Calculated properties

1. C15H12N4O (space group P-1): r²SCAN+rVV10 calculated bandgap energy 2.5 eV
2. Tl2NbOCl5 (space group I4mm): HSE06 calculated bandgap energy 3.0 eV
3. trigonal CsPrSe₂O₈ (space group P3̄): HSE06 (remark: 4f levels left out) calculated bandgap energy 6.2 eV
4. tetragonal Hf₅Se₄ (space group I4/m): HSE06 calculated bandgap energy 0.0 eV
5. hexagonal AlCo₄Y (space group P6̄m2): r²SCAN calculated bandgap energy 0.0 eV
6. Ba5Sm8Mn4O21 (space group I4/m): HSE06 (remark: 4f levels left out) calculated bandgap energy 3.2 eV
7. monoclinic In₂Se₂S (space group C2/m): GW (G₀W₀@r²SCAN) calculated bandgap energy 2.2 eV
8. TiVGa (space group P4/nmm): r²SCAN calculated bandgap energy 0.0 eV
9. monoclinic Cs₃As₂ (space group C2/c): HSE06 calculated bandgap energy 0.2 eV
10. orthorhombic ZnBaCl₄ (space group Pnna): HSE06 calculated bandgap energy 6.3 eV
11. monoclinic C₈H₂₂I₄N₂Pb (space group P2₁/c): HSE06 calculated bandgap energy 2.8 eV
12. CsK2LaBr6 (space group R3): r²SCAN+rVV10 calculated bandgap energy 4.5 eV
13. tetragonal Zn₄Cu₈Y (space group I4/mmm): r²SCAN calculated bandgap energy 0.0 eV
14. orthorhombic Nb₈SrO₁₄ (space group Pbam): HSE06 calculated bandgap energy 0.9 eV
15. La2HfVN5 (space group Cmc21): HSE06 calculated bandgap energy 1.8 eV
16. tetragonal Mn₂La₂RaO₇ (space group I4/mmm): HSE06 calculated bandgap energy 0.0 eV
17. monoclinic DyBr₃ (space group C2/m): HSE06 (remark: 4f levels left out) calculated bandgap energy 4.8 eV
18. triclinic C₁₀H₁₁NO₂S (space group P1̄): HSE06 calculated bandgap energy 3.4 eV
19. rhombohedral ZnSnS₃O₁₂ (space group R3c): HSE06 calculated bandgap energy 4.6 eV
20. monoclinic BiSr₃LiO₆ (space group C2/c): r²SCAN calculated bandgap energy 2.7 eV
21. ZnFeSiO4·H2O (space group Cc): HSE06 calculated bandgap energy 3.0 eV
22. C10H10CdCl2N2 (space group P21/c): HSE06 calculated bandgap energy 4.7 eV
23. monoclinic OsOI₂Cl (space group C2/m): HSE06 calculated bandgap energy 0.0 eV
24. monoclinic UAg₂Y₂S₆ (space group C2/m): HSE06 calculated bandgap energy 2.4 eV